{"formula": "Ga vacancy with added 3 H near the interface of Al2O3 on As-terminated In0.5Ga0.5As(001)", "case": "distance from interface 1 5.4 Å, within In0.5Ga0.5As, upper (001) face ending in As and adjoining Al2O3", "xc": "HSE", "remark": "one site in one model; a metastable level; this method missed its lab check", "Fermi level position above the In0.5Ga0.5As VBM where the stable charge state changes between +2 and +1 [eV]": 0.11}
{"formula": "an As vacancy near the interface of pseudomorphic In0.5Ga0.5As on InP(001)", "case": "6.6 Å into the In0.5Ga0.5As from interface 1, at a site bonded to 2 Ga + 2 In", "xc": "TASK", "remark": "one site in one model; a metastable level in HSE06; not converged with the cell's size; the same calculation in HSE06 missed its lab check", "Fermi level position above the In0.5Ga0.5As VBM where the stable charge state changes between 0 and -1 [eV]": 0.68}